Simulation summary

With SOGGA, we obtain for V6Fe7 (space group R-3m, no. 166) (remark: doubtful: it includes the strain energy of another functional's geometry) an E_f of -0.11 eV/atom.

With DFT (PBEsol), we obtain for a neutral O vacancy (site 1 of 4) in Cs2V5O13 (space group I4mm) (40-atom cell) (remark: doubtful: the moment doesn't fit the electron count, so bands are partly filled on this k-mesh) a total magnetization of the cell of 3.525 μ_B and a largest local spin magnetic moment μ_spin of 1.507 μ_B.